Computed values

crystal & symmetry & theory & remark & result \\
\hline
Mg2Pd3Zn2 & Cmmm & r2SCAN meta-GGA & - & average Bader charge of Mg 1.58 e; average Bader charge of Pd -1.22 e; average Bader charge of Zn 0.25 e \\
Mg7Ga2Al2 & C2/m & r2SCAN meta-GGA & - & absolute value of the nuclear quadrupole coupling constant of aluminum 4.40 MHz; frequency of the uppermost Al NQR line 1.29 MHz \\
Cs3CrBr6 & P21/c & r2SCAN+U+rVV10 & - & magnetization M 0.00 μB per atom \\
CrPd$_{14}$In & P4/mmm & r2SCAN meta-GGA & - & absolute value of the nuclear quadrupole coupling constant of indium 11.5 MHz; frequency of the uppermost In NQR line 1.91 MHz \\
ScVB$_{4}$ & P6/mmm & r2SCAN meta-GGA & - & perceptual lightness L* 80; CIE 1976 a* coordinate -1; b* 7; chroma C* 7 \\
C$_{13}$H$_{17}$N$_{3}$O & Cc & HSE06 hybrid DFT & - & theoretical bandgap energy 5.77 eV \\
Ba$_{2}$ScZrO$_{6}$ & Fm$\bar{3}$m & r2SCAN meta-GGA & metallic, and in good metals electrons carry most of the heat & bulk/shear modulus ratio 1.80; longitudinal speed of sound 6.59 km/s; shear sound velocity 3.72 km/s; average acoustic velocity 4.14 km/s; Debye temperature (Θ$_{D}$) 502 K; κ$_{ph}$,min 1.3 W/mK \\
Tl$_{2}$NpW$_{3}$O$_{12}$ & R$\bar{3}$m & r2SCAN meta-GGA & - & ab-plane effective electron mass 1.4 m_e; effective electron mass in the c direction 0.80 m_e \\
Y$_{4}$SbAs$_{2}$Te & P2/m & r2SCAN+rVV10 & - & shear modulus 49.7 GPa; Young modulus 122 GPa; Poisson's coefficient ν 0.23; ρ 5.86 g/cc; K 75.5 GPa; universal anisotropy 0.83 \\
CuPdSe & C2/m & r2SCAN meta-GGA & - & Cu 3d PDOS at E$_{F}$ (states/eV/Cu atom) 0.18; Pd 4d PDOS at E$_{F}$ (states/eV/Pd atom) 0.59; Se 4p PDOS at E$_{F}$ (states/eV/Se atom) 0.61 \\
Li$_{3}$Pu$_{3}$SnS$_{8}$ & R$\bar{3}$m & r2SCAN meta-GGA & - & mean Li Bader volume 4.0 Å³; mean Pu Bader volume 20.4 Å³; mean Sn Bader volume 14.9 Å³; mean S Bader volume 30.9 Å³ \\
Zr4CoRu3 & P4/mmm & r2SCAN meta-GGA & - & ρλ along the worst axis 24.8 ×10⁻¹⁶ Ω m²; transport spin polarization P$_{t}$ 12 % \\